Q: What does DFT (LDA) give for the (10-10) surface of MgAg3Zn3 (space group P63/m) (13.0 Å film)?
A: The theoretical band gap is 0.00 eV.